Computed values

compound & system & theory & remark & result \\
\hline
(3 NH$_2$ + 1 NH$_3$) per 4 top Al atoms on AlN(0001) & reaction N-H* + HfCp2Me2 → N-Hf(C5H5)2Me* + CH4 (HfCp2Me2 = bis(cyclopentadienyl)dimethylhafnium), 1.00 nm² surface unit cell, gas-phase pressure of 10 Pa & transition-state theory on r2SCAN+rVV10 & this method missed its lab check on sticking probabilities; a higher saddle may lie on the way; an approximate top, which may be no true saddle; the polar slab has an unscreened field; the saddle may be that of another motion; with estimated vibrations & log10 of net reaction events per site per second at 150 °C, disregarding competing reactions -20.9; log10 of net reaction events per site per second at 250 °C, disregarding competing reactions -17.2; log10 of net reaction events per site per second at 350 °C, disregarding competing reactions -14.6; log10 of net reaction events per site per second at 450 °C, disregarding competing reactions -12.8 \\
amorphous HfO$_2$ film surface with an areal OH density of 6.7/nm² & reaction O-H* + HfCl4 → O-HfCl3* + HCl at a full inhibitor layer of hexanethiol (bound by HexSH + OH* → C6H13S* + H2O; 4.2 per nm²), 1.19 nm² surface unit cell, gas-phase pressure of 10 Pa & transition-state theory on r2SCAN+rVV10 & not checked against measurements; from a constrained structure, not a true saddle; one patch of a glass that a learned potential made; the separated products may be too high; the true top may be higher; with estimated vibrations & log10 of net reaction events per site per second at 150 °C, disregarding competing reactions -5.3; log10 of net reaction events per site per second at 250 °C, disregarding competing reactions -4.6; log10 of net reaction events per site per second at 350 °C, disregarding competing reactions -4.0 \\
Si(100)-(2×1):H with one H per dimer atom & reaction Si-H* + SiH3Cl → Si-SiH3* + HCl, 1.18 nm² surface unit cell, gas-phase pressure of 10 Pa & transition-state theory on r2SCAN+rVV10 & this method missed its lab check on sticking probabilities; with estimated vibrations & log10 of net reaction events per site per second at 150 °C, disregarding competing reactions -17.5; log10 of net reaction events per site per second at 250 °C, disregarding competing reactions -13.8; log10 of net reaction events per site per second at 350 °C, disregarding competing reactions -11.3; log10 of net reaction events per site per second at 450 °C, disregarding competing reactions -9.5 \\
amorphous SiO2 with 4.1 OH per nm² & reaction [CH3O3S]* + MoCl5 → Cl* + [CH3O3S]MoCl4 at a full inhibitor layer of methanesulfonic acid (bound by MeSO3H + OH* → CH3SO3* + H2O; 3.4 per nm²), 1.45 nm² cell, gas at 10 Pa & transition-state theory on HSE06-D3(BJ)//r2SCAN+rVV10 & not checked against measurements; a structure isn't fully relaxed; from a constrained structure, not a true saddle; one patch of a glass that a learned potential made; the slab has a lower form; with estimated vibrations & log10 of net reaction events per site per second at 250 °C, disregarding competing reactions -5.2; log10 of net reaction events per site per second at 400 °C, disregarding competing reactions -4.2; log10 of net reaction events per site per second at 550 °C, disregarding competing reactions -3.5 \\
TiN(111) covered by a complete O layer continuing the N sublattice, with H on one third of the O atoms & reaction OH* + aniline → NHPh* + H2O, 0.93 nm² surface unit cell, gas-phase pressure of 10 Pa & transition-state theory on r2SCAN+rVV10 & this method missed its lab check on sticking probabilities & log10 of net reaction events per site per second at 150 °C, disregarding competing reactions -30.8; log10 of net reaction events per site per second at 250 °C, disregarding competing reactions -25.1; log10 of net reaction events per site per second at 350 °C, disregarding competing reactions -21.2; log10 of net reaction events per site per second at 450 °C, disregarding competing reactions -18.4 \\
clean Mo(110) surface & reaction Ru(EtCp)2 → Ru(EtCp)* + EtCp* (Ru(EtCp)2 = bis(ethylcyclopentadienyl)ruthenium) at a full inhibitor layer of aniline (bound by aniline → C6H6N* + ½ H2; 2.6 per nm²), 1.54 nm² surface unit cell, gas-phase pressure of 10 Pa & transition-state theory on r2SCAN+rVV10 & not checked against measurements; from a constrained structure, not a true saddle; the final products' energy is unknown; with estimated vibrations & log10 of net reaction events per site per second at 150 °C, disregarding competing reactions -72.7; log10 of net reaction events per site per second at 250 °C, disregarding competing reactions -59.1; log10 of net reaction events per site per second at 350 °C, disregarding competing reactions -49.8 \\
amorphous Si$_3$N$_4$ with surface densities of 4.3 NH$_2$ and 4.3 NH per nm² & reaction N-H* + Ru(EtCp)(NC4H4) → N-Ru(EtCp)* + pyrrole (Ru(EtCp)(NC4H4) = (ethylcyclopentadienyl)(pyrrolyl)ruthenium) at a full inhibitor layer of acetic acid (bound by AcOH + NH2* → C2H3O2* + NH3; 4.3 per nm²), 1.16 nm² surface unit cell, gas-phase pressure of 10 Pa & transition-state theory on ωB97M-V//r2SCAN+rVV10 & not checked against measurements; its edge-sharing tetrahedra may be unusually reactive; one patch of a glass that a learned potential made; the slab has a lower form; with estimated vibrations & log10 of net reaction events per site per second at 150 °C, disregarding competing reactions -20.4; log10 of net reaction events per site per second at 250 °C, disregarding competing reactions -16.1; log10 of net reaction events per site per second at 350 °C, disregarding competing reactions -13.7 \\
hydroxylated monoclinic ZrO$_2$ ($\bar{1}$11) surface with a bridging OH density of 4.5 nm⁻² & reaction O-[C3H9Si]* + Hf(NMe2)4 → O-Hf(NMe2)3* + [C3H9Si]NMe2 (Hf(NMe2)4 = tetrakis(dimethylamido)hafnium) at a full inhibitor layer of (dimethylamino)trimethylsilane (bound by SiMe3(NMe2) + H* → SiC3H9* + C2H7N; 3.0 per nm²), 1.33 nm² surface unit cell, gas-phase pressure of 10 Pa & transition-state theory on optB88-vdW//r2SCAN+rVV10 & not checked against measurements; from a constrained structure, not a true saddle; the final products' energy is unknown; with estimated vibrations & log10 of net reaction events per site per second at 150 °C, disregarding competing reactions -50.4; log10 of net reaction events per site per second at 250 °C, disregarding competing reactions -42.3; log10 of net reaction events per site per second at 350 °C, disregarding competing reactions -36.8 \\
Cu2O(100) with 5.6 bridging OH per nm² (a model of copper's native oxide) & reaction O-H* + Mo(cht)(CO)3 → O-Mo(CO)3(cht·H)* (Mo(cht)(CO)3 = tricarbonyl(cycloheptatriene)molybdenum), 1.43 nm² cell, gas at 10 Pa & transition-state theory on optB88-vdW//r2SCAN+rVV10 & r2SCAN+rVV10 missed its lab check on sticking probabilities; a higher saddle may lie on the way; the product can fall back, so it assumes a further step that takes 1 s; with estimated vibrations & log10 of net reaction events per site per second at 150 °C, disregarding competing reactions -7.5; log10 of net reaction events per site per second at 250 °C, disregarding competing reactions -9.0; log10 of net reaction events per site per second at 350 °C, disregarding competing reactions -10.0; log10 of net reaction events per site per second at 450 °C, disregarding competing reactions -10.7 \\
clean Ru(0001) surface & reaction Ru(PhEt)(Et-chd) → Ru(PhEt)* + Et-chd* (Ru(PhEt)(Et-chd) = (1-ethyl-1,4-cyclohexadiene)(ethylbenzene)ruthenium) at a full inhibitor layer of (dimethylamino)trimethylsilane (bound by SiMe3(NMe2) → SiC5H14N* + ½ H2; 1.9 per nm²), 1.57 nm² surface unit cell, gas-phase pressure of 10 Pa & transition-state theory on r2SCAN+rVV10 & not checked against measurements; a by-product's leaving isn't counted; a spectator ligand has slipped on or left its metal; from a constrained structure, not a true saddle; the inhibitors move aside, over an unknown barrier; with estimated vibrations & log10 of net reaction events per site per second at 150 °C, disregarding competing reactions -23.9; log10 of net reaction events per site per second at 250 °C, disregarding competing reactions -19.4; log10 of net reaction events per site per second at 350 °C, disregarding competing reactions -16.3 \\
a-Si$_2$N$_2$O with NH$_2$, OH and NH surface densities of 1.7, 3.4 and 3.4 nm⁻² & reaction O-H* + SiCl4 → O-SiCl3* + HCl, 1.18 nm² surface unit cell, gas-phase pressure of 10 Pa & transition-state theory on ωB97M-V//r2SCAN+rVV10 & r2SCAN+rVV10 missed its lab check on sticking probabilities; its edge-sharing tetrahedra may be unusually reactive; one patch of a glass that a learned potential made; the slab has a lower form; with estimated vibrations & log10 of net reaction events per site per second at 150 °C, disregarding competing reactions -1.4; log10 of net reaction events per site per second at 250 °C, disregarding competing reactions -1.2; log10 of net reaction events per site per second at 350 °C, disregarding competing reactions -1.1; log10 of net reaction events per site per second at 450 °C, disregarding competing reactions -1.0 \\
clean Cu(111) surface & reaction Mo(cht)(CO)3 → Mo(cht)(CO)2* + CO* (Mo(cht)(CO)3 = tricarbonyl(cycloheptatriene)molybdenum), 0.88 nm² surface unit cell, gas-phase pressure of 10 Pa & transition-state theory on optB88-vdW//r2SCAN+rVV10 & r2SCAN+rVV10 missed its lab check on sticking probabilities; a higher saddle may lie on the way; the adsorbed molecule has a nearly broken bond; the product can fall back, so it assumes a further step that takes 1 s & log10 of net reaction events per site per second at 150 °C, disregarding competing reactions 2.1; log10 of net reaction events per site per second at 250 °C, disregarding competing reactions -1.0; log10 of net reaction events per site per second at 350 °C, disregarding competing reactions -3.1; log10 of net reaction events per site per second at 450 °C, disregarding competing reactions -4.6 \\
clean W(110) surface & reaction Mo(C6H6)2 → C12H11Mo* + H* (by C-H scission) at a full inhibitor layer of bis(dimethylamino)dimethylsilane (bound by SiMe2(NMe2)2 → SiC4H12N* + C2H6N*; 1.3 per nm²), less one molecule per cell,, 1.48 nm² surface unit cell, gas-phase pressure of 10 Pa & transition-state theory on r2SCAN+rVV10 & not checked against measurements; a structure isn't fully relaxed; assumes that the H is carried off; with estimated vibrations & log10 of net reaction events per site per second at 150 °C, disregarding competing reactions 4.2; log10 of net reaction events per site per second at 250 °C, disregarding competing reactions 4.2; log10 of net reaction events per site per second at 350 °C, disregarding competing reactions 4.1 \\
amorphous Ta$_2$O$_5$ film surface with an areal OH density of 4.7/nm² & reaction [C2H3O2]* + HfCl4 → Cl* + [C2H3O2]HfCl3* at a full inhibitor layer of acetic acid (bound by AcOH + OH* → C2H3O2* + H2O; 3.9 per nm²), less one molecule per cell,, 1.27 nm² surface unit cell, gas-phase pressure of 10 Pa & transition-state theory on HSE06-D3(BJ)//r2SCAN+rVV10 & not checked against measurements; from a constrained structure, not a true saddle; in the adsorbed product the ligand only bridges to the surface; one patch of a glass that a learned potential made; the product can fall back, so it assumes a further step that takes 1 s; the slab has a lower form; with estimated vibrations & log10 of net reaction events per site per second at 150 °C, disregarding competing reactions -0.1; log10 of net reaction events per site per second at 250 °C, disregarding competing reactions -0.1; log10 of net reaction events per site per second at 350 °C, disregarding competing reactions -0.1 \\
amorphous Al2O3 with 7.2 OH per nm² & reaction O-H* + Si(nPr)Cl3 → O-Si(nPr)Cl2* + HCl (Si(nPr)Cl3 = trichloro(propyl)silane), 1.11 nm² cell, gas at 10 Pa & transition-state theory on optB88-vdW//r2SCAN+rVV10 & r2SCAN+rVV10 missed its lab check on sticking probabilities; includes a surface proton's move; one patch of a glass that a learned potential made; other bonds change too; the slab has a lower form & log10 of net reaction events per site per second at 150 °C, disregarding competing reactions 4.3; log10 of net reaction events per site per second at 250 °C, disregarding competing reactions 4.1; log10 of net reaction events per site per second at 350 °C, disregarding competing reactions 3.5; log10 of net reaction events per site per second at 450 °C, disregarding competing reactions 2.8 \\
clean Pt(111) surface & reaction EtOH → C2H5O* + H* (by C-H scission; EtOH = ethanol), 1.07 nm² surface unit cell, gas-phase pressure of 10 Pa & transition-state theory on rev-vdW-DF2//r2SCAN+rVV10 & this method missed its lab check on sticking probabilities; assumes that the H is carried off; its electronic state is in doubt & log10 of net reaction events per site per second at 150 °C, disregarding competing reactions 2.5; log10 of net reaction events per site per second at 250 °C, disregarding competing reactions 2.2; log10 of net reaction events per site per second at 350 °C, disregarding competing reactions 2.1; log10 of net reaction events per site per second at 450 °C, disregarding competing reactions 2.0 \\
bare C54-phase TiSi$_2$(001) & reaction Hf(NMe2)4 → Hf(NMe2)3* + NMe2* (Hf(NMe2)4 = tetrakis(dimethylamido)hafnium) at a full inhibitor layer of pyridine (bound by pyridine → C5H4N* + H*; 3.8 per nm²), less one molecule per cell,, 1.57 nm² surface unit cell, gas-phase pressure of 10 Pa & transition-state theory on optB88-vdW//r2SCAN+rVV10 & not checked against measurements; an unconfirmed saddle; the inhibitors move aside, over an unknown barrier; the product can fall back, so it assumes a further step that takes 1 s; the slab has a lower form; with estimated vibrations & log10 of net reaction events per site per second at 150 °C, disregarding competing reactions -30.7; log10 of net reaction events per site per second at 250 °C, disregarding competing reactions -26.5; log10 of net reaction events per site per second at 350 °C, disregarding competing reactions -25.0 \\